{"compound": "amorphous multicomponent oxide with In, Ga and Zn cations in a mole ratio of 1:2:1", "system": "O atom (bonded to 3 Ga; 3.76 Å from the defect) at interstitial H (charge -1; as a hydroxyl; nearest metals Zn at 2.4 Å, Ga at 2.5 Å, Zn at 2.6 Å, Ga at 2.7 Å and Zn at 2.7 Å)", "method": "DFT (r2SCAN)", "remark": "such values missed their lab check; a learned potential made the glass; it may ionize in a larger cell; metals trap two of the electrons, and in HSE06 such forms are almost never as stable as charge +1", "quadrupole coupling C_Q of ¹⁷O [MHz]": 4.74, "field-gradient asymmetry η": 0.41}